Compound; Symmetry; System; Theory; Remark; Result
Al(CH3)3 adsorbed on Al/Rh-terminated RhAl(110) precovered with 15.8 Al per nm²; -; 1.01 nm² cell; rev-vdW-DF2; this method missed its lab check on clean surfaces; "E_ads (negative if bound) -1.12 eV; ΔE_ads relative to the clean surface (positive = weaker adsorption) 0.35 eV"
clean Au(111); -; ordered monolayer of the carboxylic acid C12H24O2 (R-COOH → RCOO* + ½ H2, R = undecyl); optB88-vdW on rev-vdW-DF2 geometries; "this kind of calculation missed its lab check; without the herringbone reconstruction"; molecular areal density of lowest energy per molecule (candidates 3.92, 4.58 and 5.49) 5.49 molecules/nm²
Ga-Zn-O in the amorphous phase (Ga:Zn at. ratio 1:2); -; "O atom (neighbours Ga at 1.81 Å (which has 3 O), Ga at 1.85 Å (4 O), Zn at 1.92 Å (3 O); 2.54 Å from the defect) at an O vacancy (charge 0; the missing O was bonded to 3 Ga and 1 Zn; nearest metals Ga at 1.6 Å, Ga at 1.7 Å, Ga at 2.1 Å, Zn at 2.4 Å and Ga at 3.1 Å), 1 eV broadening, energy scale calibrated to ZnO's measured peak"; r²SCAN with a full core hole; "such values missed their lab check; a learned potential made the glass"; "oxygen K-edge XAS onset (0.25 Mb cross-section threshold) 532.43 eV; absorption-weighted mean photon energy ⟨E⟩ at the O K edge from 528 to 548 eV 539.09 eV; O K-edge XANES peak energy (peak 1 of 4) 534.7 eV; O K-edge XAS peak position (peak 2 of 4) 536.8 eV; O K-edge photoabsorption peak location (no. 3 of 4) 542.8 eV; O K-edge XAS peak position (4th of 4 peaks) 546.2 eV"
clean Rh(111); -; "band of the bend of CH bonded to two C and Rh (the 2nd highest in wavenumber of 6 such; one mode per cell) at the reacting site before the step C5H5* + H* → CpH (earlier: CpH dissociates at a bond to H), 1.0 nm² cell"; GGA-PBEsol; such values missed their lab check in r2SCAN+rVV10; harmonic frequency ω 1198 cm^-1
In-Ga-Zn oxide (amorphous, 3:2:1 metal atomic ratio); -; "In atom (bonded to 5 O; 3.70 Å from the defect) at an O vacancy (charge 0; the missing O was bonded to 1 In, 1 Ga and 1 Zn; nearest metals Zn at 1.6 Å, Ga at 1.6 Å, In at 2.2 Å, Ga at 3.2 Å and Ga at 3.7 Å)"; LAK on r²SCAN geometries; "such values missed their lab check, which had only other elements; a learned potential made the glass"; ¹¹⁵In quadrupolar coupling constant C_Q -112 MHz
β-Si₃N₄(10-10) terminated with 4.5 NH₂ and 4.5 NH per nm², at an adsorbed HCl coverage of 6.0 per nm²; -; removal of one surface atom as SiCl4(g), 1.32 nm² cell; rev-vdW-DF2//r²SCAN+rVV10; "not checked against measurements; an upper bound"; lowest removal energy found among the sites, with any ligands supplied by the surface 3.07 eV
dried amorphous SiO2, with strained, exposed Si and 1.4 free OH per nm²; -; "reaction O-H* + Si2Cl6 → O-Si(SiCl3)Cl2* + HCl (first ligand exchange; SiCl3 = trichlorosilyl), 1.45 nm² cell"; HSE06-D3(BJ)//r²SCAN+rVV10; "r2SCAN+rVV10 missed its lab check on barriers; may bind too strongly, as part of the slab is held; one patch of a glass that a learned potential made"; forward barrier from the adsorbed state 0.98 eV
nickel monoaluminide; Pm-3m, no. 221; Sb diffusing by the vacancy mechanism, on Al's site, paired with a vacancy of Al; r²SCAN; "not checked against measurements; an upper bound; activation energies built on it missed their lab check"; "3D migration barrier 2.39 eV; maximum saddle-point energy of the dopant-moving jumps, with the lowest dopant–vacancy pair as zero 1.80 eV"